DFT results

ZrTiSe2S2 in Cmmm, #65 by GGA-PBEsol (remark: doubtful: the cell and its end members may not have kept one structure) → energy of mixing from ZrTiS4 and ZrTiSe4 in the Cmmm structure 6.346 meV/atom